Computed values

We ran DFT-r2SCAN on orthorhombic AgCuAl (Imma) (on the lattice of PtCuAl) and found that its theoretical electronic band gap is 0.00 eV.
When trigonal Mo<sub>4</sub>TiSSe<sub>9</sub> (P3m1) is calculated with DFT-PBEsol, the theoretical electronic band gap is 0.00 eV.
When monoclinic Ag2CdGeSSe3 (Cm, monoclinic) is calculated with TPSSh, the theoretical electronic band gap is 0.86 eV.
We ran HISS on orthorhombic MnCo<sub>2</sub>B<sub>4</sub> (Immm) (spins up-up-down-down) and found that its theoretical electronic band gap is 0.00 eV.